Computed values

Cd2ZnSeTe2 in P3m1; Stillinger-Weber (force field); arithmetic mean of the Voigt and Reuss shear moduli 21.34 GPa; Hill-averaged Young's modulus 55.86 GPa; elastic stiffness c11 82.15 GPa; elastic stiffness c12 35.41 GPa; elastic stiffness c13 31.09 GPa; elastic stiffness c33 79.56 GPa
CoRu3Si8 in R-3m; PET-OMat-S (machine-learned potential); arithmetic mean of the Voigt and Reuss shear moduli 37.29 GPa; Hill-averaged Young's modulus 104.1 GPa; elastic stiffness c11 197.9 GPa; elastic stiffness c12 132.7 GPa; elastic stiffness c13 152.7 GPa; elastic stiffness c33 234.9 GPa